Computed values

HSE06 hybrid DFT run on GaP (gallium phosphide), Bi dopant on a P site finished: dNN(Bi–Ga) at q = +1 = 2.58 Å, off-center displacement of Bi (charge state +1) = 0.04 Å